{"formula": "H-covered 3C-SiC(001)(2×1)", "case": "neutral Ga atom on Si's site, slab model with a 1.52 nm² lateral cell", "xc": "r2SCAN+rVV10", "remark": "this method missed its lab check; a carrier lies partly on the slab's underside", "segregation energy from the ninth to the top atomic layer, negative if favourable [eV]": -0.70, "third-layer segregation energy between the dimer rows, referenced to the ninth layer, negative if favourable [eV]": 0.16, "E(layer 3, under a dimer row) − E(layer 9) [eV]": -0.04, "segregation energy, layer 9 → top layer, referenced to ½ H₂ for the H released from that site, negative if favourable [eV]": -0.83}